Simulation summary

compound & space group & system & functional & remark & surface energy γ [J m-2] \\
\hline
alpha-ZrSi & Pnma, no. 62 & (100)-oriented surface, 10.4 Å thin film & DFT (r2SCAN) & - & 2.5 \\
γ-TiCu & P4/nmm & (110) surface, 6.6 Å film & EAM (force field) & - & 1.5 \\
HfNbCN & P4/mmm & (110) surface, 9.0 Å film & DFT (PBE) & - & 1.4 \\
tetragonal V$_2$MnFe & P4/mmm, no. 123 & (110)-oriented surface, 4.0 Å thin film & DFT (r2SCAN) & doubtful & 3.3 \\
tetragonal NbP & I4$_1$md, no. 109 & (110)-oriented surface, 8.2 Å thin film & DFT (PBE) & doubtful: it includes the strain energy of another functional's geometry & 2.1 \\
orthorhombic CuSn$_4$ & Ccce, no. 68 & (010)-oriented surface, 6.0 Å thin film & DFT (r2SCAN) & - & 0.4 \\
trigonal InGaNAs & P3m1, no. 156 & (11$\bar{2}$0)-oriented surface, 7.4 Å thin film & DFT (PBE) & - & -0.2 \\
alpha-Ga2O3 & R-3c & (0001) surface, 9.0 Å film & DFT (PBEsol) & - & 1.1 \\